Calculated properties

* SrAgO$_2$ in C2/m, monoclinic, temperature: 300, grain: 20, mass of: Sr, mass: 24.0: Boltzmann equation in r²SCAN, with Sr's mass set to 24 share of the lattice thermal conductivity that is tunnelling between modes at 300 K by the Boltzmann equation in r2SCAN, with one element's mass changed 3.87 %, share of the heat-carrying phonons' scattering that is by four-phonon collisions at 300 K by the Boltzmann equation in r2SCAN, with one element's mass changed 7.7 %, free path beyond which half of the heat is carried at 300 K by the Boltzmann equation in r2SCAN, with one element's mass changed 12.4 nm, lattice thermal conductivity along a at 300 K by the Boltzmann equation in r2SCAN, with one element's mass changed 8.47 W/(m K), lattice thermal conductivity along b at 300 K by the Boltzmann equation in r2SCAN, with one element's mass changed 7.02 W/(m K), lattice thermal conductivity along c at 300 K by the Boltzmann equation in r2SCAN, with one element's mass changed 6.33 W/(m K)
* Ag3Cd2 in C2/m: r2SCAN net magnetic moment 0.00 μB per atom
* GaAlSb$_2$ in R3m, rhombohedral: HSE06 volume 29.1 Å³ per atom
* K6CoS4 in P63mc: r2SCAN density 2.23 g/cm³, energy above competing phases -5 meV/atom, cohesive energy 3.14 eV/atom
* La$_3$Au$_2$N in Cmcm, orthorhombic: PBEsol formation energy -0.95 eV per atom
* CaZrGeO$_5$ in P-1, triclinic: an optimally tuned hybrid with spin-orbit coupling computed band gap 6.59 eV
* half-Heusler ZrIrAs: r2SCAN net magnetic moment 0.00 μB per atom
* HfMoN$_2$ (110) in Pnma, orthorhombic: r2SCAN surface energy 2.14 J/m²
* CaCuAs$_2$ in Pnma, orthorhombic: r2SCAN volume 19.9 Å³ per atom
* TmZr$_2$Sn in Cmcm, orthorhombic: r2SCAN density 7.76 g/cm³, energy above competing phases -4 meV/atom, states at Fermi level 0.38 per eV per atom
* Cu$_3$TiTe$_4$ in P-43m, cubic: r2SCAN width of the hyperbolic range of photon energy 0.00 eV, chroma C* 12, lightness L* 69, redness a* -6, yellowness b* 11, least plasma energy over polarisations 2.30 eV
* Bi3Cu2Sb3O14 in R-3m: r²SCAN+rVV10 volume 12.6 Å³ per atom
* L12 Pd$_3$Sn in Pm-3m, cubic: r2SCAN formation energy -0.50 eV per atom
* zinc-blende ZnO: r²SCAN+rVV10 hydrostatic piezoelectric coefficient 0.0 pC/N, largest piezoelectric shear coefficient 14.2 pC/N, largest coupling of a shear thickness vibration 13.9 %
* LuZnGaO$_4$ in R3m, rhombohedral: r²SCAN0 volume 11.8 Å³ per atom
* Ag6(TeO6)(O2) in R-3: r²SCAN, harmonic top of the phonon spectrum by r2SCAN 1000 cm⁻¹, lowest phonon among the waves that double the cell (negative if imaginary) by r2SCAN 23 cm⁻¹, ratio of the lowest phonon gap's upper edge to its lower (1 if there is no gap) by r2SCAN 1.02, mean frequency of Ag's vibrations by r2SCAN 90 cm⁻¹, mean force constant of Ag by r2SCAN 84 N/m